We ran HSE12s on a (100)-oriented tetragonal LaRh$_{2}$Si$_{2}$N surface in I4/mmm (8.0 Å thick film) and found that its density of states within about 0.2 eV of the Fermi level is 0.315 states/eV per atom.
When a (100)-oriented tetragonal InAlSb$_{2}$ surface in P$\bar{4}$m2 (11.2 Å thick film) is calculated with PET-OMAD-S (machine-learned potential), the surface energy is 0.5 J/m².
We ran MACE-MPA-0 (machine-learned potential) on the (110) surface of Ti3Rh2Pd in P4/mmm (6.1 Å film) and found that its surface energy is 1.8 J/m².
We ran r²SCAN on a (11$\bar{2}$0)-oriented trigonal BaVRuO$_{6}$ surface in P312 (5.1 Å thick film) (remark: not the ground state) and found that its electron affinity is 4.6 eV.
We ran GGA-PBEsol on a (110)-oriented cubic MoCoSi surface in F$\bar{4}$3m (9.7 Å thick film) and found that its density of states within about 0.2 eV of the Fermi level is 0.762 states/eV per atom and its largest spin moment on one atom is 0.000 μB.
When trigonal TlHgInCl$_{6}$ in P312 is calculated with SevenNet-l3i5 (machine-learned potential), the elastic constant C44 is 4.86 GPa, the Poisson's ratio (Hill average) is 0.412, the longitudinal speed of sound in a polycrystal is 2.321 km/s, the transverse speed of sound in a polycrystal is 0.897 km/s and the elastic Debye temperature is 95.43 K.
When the Mg$_{\mathrm{Fe}}^{0}$ defect in hexagonal Mg$_{2}$FeGa$_{3}$ in P6$_{3}$/mmc (36-atom supercell, elemental reference states) is calculated with PET-OMat-S (machine-learned potential), the defect formation energy is 0.5 eV.
When MnCrAlO4 in Imma is calculated with r2SCAN+rVV10, the calculated widest gap near the Fermi level is 2.074 eV and the calculated gap between filled and empty levels is 2.074 eV.
When Zr substituting for Ca (7-fold site) in Ca5Ir3O12 in P-62m (1 in 10) is calculated with r²SCAN, the lattice constant a is 9.301 Å, the lattice constant c is 3.214 Å, the mean distance from the doped site to its 7 nearest neighbours is 2.192 Å and the change in volume per atom is -1.167 %.
We ran r2SCAN+D3(BJ) on a nanosheet of rhombohedral Y$_{2}$GeCl$_{2}$ in R$\bar{3}$m (3-layer slab) and found that its ionization potential is 4.4 eV.
We ran rVV10 on a nanosheet of monoclinic CrSeI in P2$_{1}$/m (2-layer slab) (remark: doubtful) and found that its hole mass (harmonic mean over directions) is 0.978 m_e.
When a sheet of CrS2 in R3m (3 layers) is calculated with rVV10, the cleavage energy is 0.5 J/m².